Task: estimate the PBEsol result for neutral P on the Sb site (P_Sb) in ordered In0.5Ga0.5P0.5Sb0.5 in Pmm2, no. 25 (32-site supercell, all Δμ = 0 relative to the elemental phases).
Answer: E_f -0.45 eV

Q: What does PBE+D3(BJ) give for neutral interstitial S (S_i) in NbS2 in P63/mmc, no. 194 (supercell of 24 atoms, under sulfur-rich conditions)?
A: The E_f is 1.25 eV.

Task: estimate the PBEsol result for neutral interstitial Cd (Cd_i) in CdTe (supercell of 32 atoms, under tellurium-rich conditions).
Answer: E_f 2.50 eV

Task: estimate the PET-OMAD-S (machine-learned potential) result for a neutral missing Al atom (v_Al) in ZnAl in R-3m, no. 166 (supercell of 50 atoms, under zinc-rich conditions).
Answer: E_f 0.54 eV

Task: estimate the SevenNet-0 (machine-learned potential) result for a neutral missing Ti atom (v_Ti) in ordered Zr0.75Ti0.25C in Pm-3m, no. 221 (32-site supercell, all Δμ = 0 relative to the elemental phases).
Answer: E_f 7.29 eV

Task: estimate the LDA result for a neutral La-on-Y antisite in LaYO3 in P3m1 (30-atom cell, from the pure elements).
Answer: E_f 0.42 eV

Q: What does PBEsol give for a neutral missing Te atom (v_Te) in ordered NaAgSe0.25S0.25Te0.5 in I4mm, no. 107 (24-site supercell, all Δμ = 0 relative to the elemental phases)?
A: The E_f is 1.90 eV.

Q: What does PBEsol give for a neutral missing N atom (v_N) (site 3 of 3) in Ga5AlN5P in R3, no. 146 (24-site supercell, all Δμ = 0 relative to the elemental phases)?
A: The E_f is 3.66 eV.

Q: What does PET-OMat-S (machine-learned potential) give for a neutral Si vacancy in MoSiC2 in P63mc (32-atom cell, from the pure elements)?
A: The E_f is 4.08 eV.

Q: What does MACE-MPA-0 (machine-learned potential) give for a neutral missing O atom (v_O) (site 2 of 2) in BaSr2Ti3O9 in P-3m1, no. 164 (30-site supercell, all Δμ = 0 relative to the elemental phases)?
A: The E_f is 4.95 eV.

Q: What does WC give for a neutral F interstitial in Ge3N4 in I-43d (28-atom cell, N-rich) (remark: doubtful: it includes the strain energy of another functional's geometry)?
A: The E_f is 1.17 eV.

Q: What does PET-OMat-S (machine-learned potential) give for a neutral missing Mn atom (v_Mn) in Mg3MnTe4 in P-4m2, no. 115 (32-site supercell, all Δμ = 0 relative to the elemental phases)?
A: The E_f is 1.36 eV.

Task: estimate the MACE-MPA-0 (machine-learned potential) result for neutral S on the Co site (S_Co) in NiCo2S4 in I41/amd, no. 141 (28-site supercell, all Δμ = 0 relative to the elemental phases).
Answer: E_f 2.44 eV

Q: What does PBEsol give for a neutral Zr vacancy (site 2 of 3) in Zr4CN3 in P4/mmm (under +2.4% of biaxial strain in the (001) plane, 32-atom cell, from the pure elements) (remark: doubtful)?
A: The E_f is 5.22 eV.

Q: What does PET-OMAD-S (machine-learned potential) give for neutral interstitial H (H_i) in YSc3InN5 in R3m, no. 160 (30-site supercell, all Δμ = 0 relative to the elemental phases)?
A: The E_f is 0.68 eV.

Task: estimate the rSCAN result for a neutral Zr-on-Ge antisite (site 2 of 2) in HfZrGe2O8 in I-4m2 (36-atom cell, from the pure elements) (remark: doubtful: it includes the strain energy of another functional's geometry).
Answer: E_f -3.06 eV

Task: estimate the MACE-MPA-0 (machine-learned potential) result for a neutral missing Cu atom (v_Cu) in Mo2CuAl5 in P4/mmm, no. 123 (32-site supercell, all Δμ = 0 relative to the elemental phases).
Answer: E_f 1.42 eV

Q: What does PBE give for a neutral missing S atom (v_S) in PbSnSTe in R3m, no. 160 (28-site supercell, all Δμ = 0 relative to the elemental phases)?
A: The E_f is 1.92 eV.

Q: What does optB88-vdW give for a neutral Mn vacancy in LiMn2InTe4 in I-42m (32-atom cell, from the pure elements) (remark: doubtful: it includes the strain energy of another functional's geometry)?
A: The E_f is 1.25 eV.

Q: What does PBEsol give for a neutral missing Br atom (v_Br) (next to 1 Li) in Cs4LiFeBr8 in P4/mmm, no. 123 (28-site supercell, all Δμ = 0 relative to the elemental phases)?
A: The E_f is 0.16 eV.

Q: What does WC give for a neutral Li interstitial in NiSi3P4 in Fmm2 (under +0.75% of biaxial strain in the (110) plane, 32-atom cell, from the pure elements) (remark: doubtful: it includes the strain energy of another functional's geometry)?
A: The E_f is 0.43 eV.

Q: What does LDA give for a neutral O vacancy in MgPbO2 in P4mm (32-atom cell, from the pure elements) (remark: doubtful: it includes the strain energy of another functional's geometry)?
A: The E_f is 4.84 eV.

Q: What does PBE+D3(BJ) give for a neutral missing N atom (v_N) in α-HfNCl (24-site supercell, all Δμ = 0 relative to the elemental phases)?
A: The E_f is 4.46 eV.

Task: estimate the PBEsol result for a neutral missing In atom (v_In) (site 1 of 3) in ordered In0.75Ga0.25N in P3m1, no. 156 (32-site supercell, all Δμ = 0 relative to the elemental phases).
Answer: E_f 6.39 eV

Task: estimate the PET-OMat-S (machine-learned potential) result for a neutral missing Cu atom (v_Cu) in spinel CuCr2Se4 (28-site supercell, all Δμ = 0 relative to the elemental phases).
Answer: E_f 0.81 eV

Q: What does revTPSS give for neutral Na on the Li site (Na_Li) in Na2LiSbO4 in P-6m2, no. 187 ((0001) biaxial strain ε = -1% (indexed on the ordered crystal's axes), 32 atoms per cell, elemental reference states) (remark: doubtful: it includes the strain energy of another functional's geometry)?
A: The E_f is 0.87 eV.

Q: What does AM05 give for a neutral missing Sc atom (v_Sc) in Sc2MgO4 in Fd-3m, no. 227 (28-site supercell, all Δμ = 0 relative to the elemental phases) (remark: doubtful: it includes the strain energy of another functional's geometry)?
A: The E_f is 13.48 eV.

Task: estimate the PET-MAD-S 1.6 (machine-learned potential) result for a neutral missing B atom (v_B) in CaZrPt6B in P4mm, no. 99 (36-site supercell, all Δμ = 0 relative to the elemental phases).
Answer: E_f 1.26 eV

Q: What does EAM (force field) give for a neutral monovacancy (v_Ta) in bcc Ta (32-site supercell, all Δμ = 0 relative to the elemental phases)?
A: The E_f is 2.46 eV.
Measurements on Ta (bcc, Im-3m) find a vacancy formation energy of 2.8 eV.

Task: estimate the PBEsol result for a neutral N interstitial in L12 ScAl3 in Pm-3m (32-atom cell, Sc-rich).
Answer: E_f -0.71 eV

Q: What does PBEsol give for a neutral missing Y atom (v_Y) (next to 6 Mg and 6 Y) in MgY2 in R32, no. 155 (supercell of 24 atoms, under yttrium-rich conditions)?
A: The E_f is 1.40 eV.

Q: What does LAK give for a neutral missing Pt atom (v_Pt) in BaPtSb in P-6m2, no. 187 (24-site supercell, all Δμ = 0 relative to the elemental phases) (remark: doubtful: it includes the strain energy of another functional's geometry)?
A: The E_f is 1.38 eV.